Simulation summary

Ag2ThBr6 [P-31m]; rVV10; electron band mass 0.32 m_e
Cs2NaTa3O9 [P-3m1]; DFT (r2SCAN); electron band mass 0.43 m_e